Simulation summary

r2SCAN+rVV10 run on Ag2ZnSiTe4 in I-4 finished: atomic volume = 29.3 Å^3/atom
r²SCAN run on CuB3SeS3 in C2/m finished: decomposition energy (negative if stable) = 59 meV/atom